First-principles data

the study of a defect in HSE06 (with r2SCAN+rVV10's lattice and size correction) run on CsAgTe (space group Pmma, orthorhombic), vacant Te site (Va_Te) finished: distance of the deepest anion-vacancy transition level from the closest band edge in HSE06 = 0.67 eV, HSE06 donor ionization energy = 1.54 eV
a hydrogen-like model (on r2SCAN's band mass) run on BaSrTi2O6 (space group I4mm, tetragonal), vacant O site (Va_O) (remark: a hydrogen-like estimate) finished: distance of the deepest anion-vacancy transition level from the closest band edge in HSE06 = 0.00 eV, HSE06 donor ionization energy = 0.00 eV
the study of a defect in HSE06 (with r2SCAN+rVV10's lattice and size correction) run on CsAuTe (space group Pmma, orthorhombic), vacant Te site (Va_Te) finished: distance of the deepest anion-vacancy transition level from the closest band edge in HSE06 = 0.21 eV, HSE06 donor ionization energy = 1.58 eV
the study of a defect in HSE06 (on r2SCAN's structures) run on KNaPrNbO5 (space group P4/nmm, tetragonal), vacant O site (Va_O) (remark: 4f levels left out) finished: distance of the deepest anion-vacancy transition level from the closest band edge in HSE06 = 1.03 eV, HSE06 donor ionization energy = 1.01 eV